CsLiSe in P4/nmm by SCAN -> orientationally averaged effective hole mass (harmonic average) 1.032 mₑ
trigonal BaNb2F6 in P-31m by PBEsol (remark: doubtful: the gap is so narrow that the bands may be inverted) -> orientationally averaged effective hole mass (harmonic average) 0.150 mₑ
hexagonal NaSrCO3F in P-6m2 by PBEsol+D3 (remark: doubtful) -> orientationally averaged effective hole mass (harmonic average) 1.827 mₑ
trigonal Mg3Mn2HgS6 in P3m1 by PBEsol (remark: not the ground state) -> orientationally averaged effective hole mass (harmonic average) 0.567 mₑ, modulus of rigidity (Hill average) 15.89 GPa, Young's modulus (Voigt–Reuss–Hill average) 43.84 GPa, elastic stiffness coefficient c11 85.14 GPa, elastic stiffness coefficient c12 53.98 GPa, elastic stiffness coefficient c13 46.82 GPa